| Formula | Symmetry | Case | Method | Work function [eV] |
|---|---|---|---|---|
| CrCu8 | I4/mmm | (001) surface, 7.3 Å film | HSEsol | 4.32 |